Calculated properties

[r²SCAN+U] Li2NpCl6 in P42/mnm: magnitude of ms(Np) with SOC = 2.73 μ_B
[r²SCAN+U+rVV10] PbHgMnCl6 in P-31c: magnitude of ms(Mn) with SOC = 4.49 μ_B
[r²SCAN] Ag2NpS5Sr2 in C2/m, no. 12: magnitude of ms(Np) with SOC = 2.81 μ_B
[r²SCAN] Co2NiPt in P4/mmm, no. 123: magnitude of ms(Co) with SOC = 2.11 μ_B, magnitude of ms(Ni) with SOC = 0.85 μ_B, magnitude of ms(Pt) with SOC = 0.38 μ_B, total spin magnetization with SOC = 5.11 μB per formula unit
[r²SCAN+rVV10] Tl2AgCrS4 in C2/c: magnitude of ms(Cr) with SOC = 1.25 μ_B, total spin magnetization with SOC = 1.00 μB per formula unit
[r²SCAN] Fe6LuSn6 in P6/mmm, no. 191: magnitude of ms(Fe) with SOC = 2.71 μ_B
[r²SCAN+rVV10] In3La2NpTe6 in C2/m, no. 12: magnitude of ms(Np) with SOC = 3.71 μ_B
[r²SCAN+rVV10] CeOS2Sb in P2_1/m, no. 11: magnitude of ms(Ce) with SOC = 0.74 μ_B, total spin magnetization with SOC = 0.78 μB per formula unit
[r²SCAN+U] MnO6PtSb in Pc, no. 7: magnitude of ms(Mn) with SOC = 3.34 μ_B, total spin magnetization with SOC = 4.00 μB per formula unit
[r²SCAN+rVV10] Ca2IrNi in R3m, no. 160: magnitude of ms(Ni) with SOC = 0.22 μ_B
[r²SCAN] BiTi3 in Pm-3n, no. 223: magnitude of ms(Ti) with SOC = 0.62 μ_B, total spin magnetization with SOC = 2.61 μB per formula unit
[r²SCAN] La2NiRh4Sn3 in P-4m2, no. 115: magnitude of ms(Ni) with SOC = 0.57 μ_B, total spin magnetization with SOC = 0.69 μB per formula unit